Calculations on an ordered monolayer of the phosphonic acid C18H39O3P (R-PO(OH)2 → RPO3H* + ½ H2, R = octadecyl) on clean Pt(111) (3.75 molecules/nm², 1 per cell) with r²SCAN+rVV10 on rev-vdW-DF2 geometries (remark: this kind of calculation missed its lab check; such changes were mostly too negative) yield a change in work function on coating of -1.74 eV.
Calculations on an ordered monolayer of the sulfonic acid C4H10O3S (R-SO3H → RSO3* + H*, R = butyl, H* on a surface anion) on unpassivated (10-10) face of wurtzite ZnO (3.98 molecules/nm², 2 per cell) with optB88-vdW on rev-vdW-DF2 geometries (remark: this kind of calculation missed its lab check; such changes were mostly too negative) yield a change in work function on coating (the step in the vacuum level, with no band bending) of -0.64 eV.